Computed values

Compound & Symmetry & Method & Result \\
\hline
hexagonal NiLaSi & P6$_3$/mmc, hexagonal & r²SCAN & average Bader volume per La atom 22.2 Å³; average Bader volume per Ni atom 18.1 Å³; average Bader volume per Si atom 21.4 Å³ \\
Na-ordered P2-NaCo2O4 & Pmmn & r2SCAN+U & average Bader volume per Na atom 8.9 Å³; average Bader volume per Co atom 6.9 Å³; average Bader volume per O atom 13.1 Å³ \\
cubic Zn$_2$Ta$_3$N & P4$_1$32, cubic & r²SCAN & average Bader volume per Ta atom 15.1 Å³; average Bader volume per Zn atom 14.4 Å³; average Bader volume per N atom 9.9 Å³ \\
tetragonal Au$_3$MgBa$_2$As$_4$ & P-4m2, tetragonal & r²SCAN & average Bader volume per Ba atom 26.0 Å³; average Bader volume per Mg atom 7.1 Å³; average Bader volume per Au atom 24.7 Å³; average Bader volume per As atom 25.5 Å³ \\